First-principles data

Q: What does SG4 give for monoclinic AuAgCl5 [C2/m] (remark: doubtful: it includes the strain energy of another functional's geometry)?
A: The energy of formation is -0.28 eV/atom.

Q: What does PBEsol+D3(BJ) give for orthorhombic Ga6AsSb5 [Pmm2] (remark: doubtful: it includes the strain energy of another functional's geometry)?
A: The energy of formation is -0.09 eV/atom.

Task: estimate the hybrid DFT (HSE06) result for monoclinic Ba2BiNbO6 [C2/m] (remark: doubtful: it includes the strain energy of another functional's geometry).
Answer: energy of formation -2.56 eV/atom

Q: What does PET-OMat-S (machine-learned potential) give for Ti3Nb3Au2 [R32]?
A: The energy of formation is -0.25 eV/atom.

Q: What does hybrid DFT (HSE06) give for orthorhombic Ba2CoZnN2 [Pmmm]?
A: The energy of formation is -0.33 eV/atom.

Q: What does SevenNet-0 (machine-learned potential) give for orthorhombic TlNbF8 [Amm2]?
A: The energy of formation is -2.45 eV/atom.

Q: What does PET-MAD-S 1.6 (machine-learned potential) give for trigonal Pb5C3Ge2 [P3m1]?
A: The energy of formation is 1.08 eV/atom.

Task: estimate the DFT (PBEsol) result for trigonal Zn8SSe7 [P3m1].
Answer: energy of formation -0.67 eV/atom